Computed values

With HSE06 ΔSCF, we obtain for an O atom (bonded to 3 Hf at 2.00 to 2.28 Å; 2.4 Å from the defect's centre; 4.5 Å into the amorphous HfO2 from the interface) at an O vacancy (charge +2; 3.7 Å into the amorphous HfO2 from the interface) in a stack of amorphous HfO2 on an amorphous InGaZnO4 substrate (remark: atoms' shifts narrowly missed their lab check; one small model of the interface; includes a wider rearrangement of the stack) an O 1s chemical shift relative to the same atom in the absence of the defect of 0.71 eV.
With r²SCAN ΔSCF on HSE06 geometries, we obtain for an O atom (bonded to 2 Si at 1.63 to 1.67 Å with an angle of 134°; 2.9 Å from the defect's centre; 0.3 Å into the amorphous SiO2 from the interface) at a Si dangling bond (backed by two O and one Si) with added OH (charge 0; 1.6 Å into the amorphous SiO2 from the interface) in a stack of SiO2-on-silicon system with (110) substrate orientation (remark: atoms' shifts narrowly missed their lab check; one small model of the interface) an O 1s chemical shift relative to the same atom in the absence of the defect of 0.20 eV.